{"formula": "intermetallic LaPt₂Au₃", "sg": "Imm2", "xc": "r2SCAN meta-GGA", "free-carrier plasma energy without interband screening [eV]": 2.43, "unscreened plasma energy (minimum over polarisation directions) [eV]": 2.24, "energy of the lowest-lying plasmon [eV]": 23.76, "solar absorptance of an opaque sample [%]": 44, "visible light transmittance of a 10 nm film [%]": 20, "width of the hyperbolic frequency range [eV]": 0.00}
{"formula": "lead aluminum oxide (PbAl₂O₅)", "sg": "Cmcm", "xc": "r2SCAN meta-GGA", "enthalpy of formation [eV/atom]": -2.31}